When the (110) surface of MgHfNiCu (F-43m) (8.8 Å film) is calculated with SevenNet-0 (machine-learned potential), the surface energy γ is 1.3 J m-2.

We ran vdW-DF3-opt2 on the (110) surface of CuBi3O6 (P2/m) (12.6 Å film) (remark: doubtful: it includes the strain energy of another functional's geometry) and found that its surface energy γ is 0.6 J m-2.

We ran vdW-DF-cx on the (110) face of tetragonal Ca2 La1 Y1 (P4mm, No. 99) (5.3-Å-thick slab) (remark: doubtful: it includes the strain energy of another functional's geometry) and found that its surface energy γ is 0.9 J m-2.

When the (001) face of tetragonal Al3 Mo5 (I4/mcm, No. 140) (6.6-Å-thick slab) is calculated with HSE (remark: doubtful: it includes the strain energy of another functional's geometry), the surface energy γ is 2.5 J m-2.